Formula	Case	Method	Remark	Result
sub-stoichiometric tetragonal ZrO₂ (P42/nmc) with 1.56% uncompensated vacancies on O sites	sharing the in-plane lattice of the polar phase's (001) film at -2% biaxial strain, in the orientation where its own energy is lowest, Zr₃₂O₆₃ computational cell	r2SCAN+rVV10	-	mean Born effective charge of Zr 5.43 e; mean Born effective charge of O -2.76 e
tetragonal (P42/nmc) ZrO2 with Se on 6.25% of the anion sites	variable-cell relaxation to zero stress, Zr₃₂O₆₀Se₄ supercell	r2SCAN+rVV10	the tetragonal cell is distorted, and is tetragonal only on average; the cell is held, and may deform if free	mean Born effective charge of Zr 5.39 e; mean Born effective charge of O -2.76 e; mean Born effective charge of Se -1.79 e
P42/nmc tetragonal modification of ZrO₂	epitaxial constraint: polar phase (111), biaxial strain -3%, orientation chosen by lowest energy for this phase	r2SCAN+rVV10	the tetragonal cell is distorted, and is tetragonal only on average	mean Born effective charge of Zr 5.23 e; mean Born effective charge of O -2.61 e